Computed values

Within HSE06 on r2SCAN+rVV10 geometries, antipolar Pbca-ZrO<sub>2</sub> with 6.25% of the host cations replaced by silicon and 6.25% by titanium (zero stress, one Zr<sub>28</sub>Si<sub>2</sub>Ti<sub>2</sub>O<sub>64</sub> special quasirandom structure (SQS)) (remark: not checked against measurements; the monoclinic phase is strongly distorted) is found to have an energy relative to the m-phase of 103.9 meV per formula unit.